Simulation summary

- monoclinic zirconium dioxide (P21/c, monoclinic), La-C pair (LaZr–CO), charge -1, at a 4-fold site of O, C1 symmetry: RPBE at r2SCAN's lattice C-O bond distance at the defect site 1.538 Å
- GaN (10-10) face with all top gallium sites singly occupied by NH2 and all top nitrogen sites singly occupied by hydrogen, C atom (in C5H7O2, which has no bond to the surface; bonded to O and 2 C; one of 2 alike) of reacted acetylacetone (enol) (split into C5H7O2 (with no bond to the surface) and H (on N)), coverage 1.01 per nm²: r2SCAN+rVV10 (remark: other products may be lower) bond distance R(C–O) 1.27 Å, d_min(C–C) 1.40 Å, max. C-C bond distance 1.51 Å, height relative to the topmost heavy atom of the surface before adsorption 1.9 Å
- bare Ni(111), C atom (in C5MoO5; bonded to O and Mo, and to 3 Ni of the surface; one of 3 alike) of reacted Mo(CO)6 (split into C5MoO5 (on Ni) and CO (on Ni)), coverage 1.20 per nm²: r2SCAN+rVV10 (remark: other products may be lower) bond distance R(C–O) 1.22 Å, bond distance R(C–Mo) 2.24 Å, shortest C–Ni bond length to the surface 1.92 Å, d_max(C–Ni) to the surface 2.24 Å, height relative to the topmost heavy atom of the surface before adsorption 1.6 Å
- clean α-Al2O3(0001), C atom (bonded to O and S, and to O of the surface) of intact adsorbed COS, coverage 0.73 per nm²: r2SCAN+rVV10 bond distance R(C–O) 1.24 Å, bond distance R(C–S) 1.72 Å, adsorbate–surface C–O bond length 1.37 Å, height relative to the topmost heavy atom of the surface before adsorption 1.5 Å